First-principles data

Formula, Method, Remark, Result
LaS(100)/WC(10-10) interface, r2SCAN+rVV10, -, work of separation per unit area 2.78 J m-2; shortest distance across the interface 2.91 Å; contact potential difference -3.40 eV
Ag3W on amorphous HfO2, r2SCAN with HSE06 band edges, a learned potential made the glass; doubtful, hole injection barrier 3.834 eV